At the DFT-r2SCAN level, Sc3Sn (space group Pm-3m) shows an incompressibility of 67 GPa.
At the DFT-r2SCAN level, Sr<sub>2</sub>AuO<sub>2</sub>I (space group R-3m) shows an incompressibility of 49 GPa.
According to DFT-HSE06, Cs<sub>2</sub>YScSe<sub>4</sub> (space group P-3m1) (fixed Cs<sub>2</sub>YScS<sub>4</sub> cell) has an incompressibility of 64 GPa.
At the DFT-PBEsol level, Cu<sub>3</sub>GaTe<sub>4</sub> (space group I-42m) shows an incompressibility of 61 GPa.